Computed values

Compound; Case; Theory; Remark; Oxygen-17 quadrupolar coupling C_Q [MHz]
amorphous form of InGaZnO4; "O atom (bonded to 2 In and 1 Ga; 3.46 Å from the defect) at an O vacancy (charge +2; the missing O was bonded to 2 In and 1 Ga; nearest metals Ga at 2.1 Å, In at 2.5 Å, In at 2.5 Å, Ga at 2.6 Å and Ga at 3.3 Å)"; LAK on r2SCAN geometries; "such values missed their lab check; a learned potential made the glass"; 5.17